First-principles data

Compound & Symmetry & Case & Method & Result \\
\hline
HfTa$_{3}$Se$_{7}$O & Pmm2 & - & PBEsol & mean bond length at the Se site for 3-fold coordination 2.589 angstrom \\
boron arsenide & Fmm2 & 2D form, 1-layer-thick film & PBE & CBM depth below vacuum 4.2 eV \\
InAlPBi & Pm & - & r²SCAN & computed energy separation between the highest filled and lowest empty states 0.000 eV \\
vanadium nitride(11$\bar{2}$0) surface & P6$_{3}$/mmc & 5.5 Å thick film & PBE & density of states within about 0.2 eV of the Fermi energy 0.621 states/eV per atom \\